Computed values

Task: estimate the HSE06+D3(BJ) result for V_O near the a-Al$_2$O$_3$/1L-WSe$_2$ interface (3.8 Å into the amorphous Al2O3 from interface 2, at a site bonded to 3 Al) (remark: one site in one model; a metastable level; a nearby site is lower; a lower state of another sort isn't counted; this method missed its lab check).
Answer: vertical level above valence band of monolayer WSe2 (charge 0 to +1) -0.21 eV, relaxation energy after the vertical transition (charge 0 to +1) 1.55 eV and mass-weighted displacement ΔQ between the charge states (+1/0) 3.9 amu^½ Å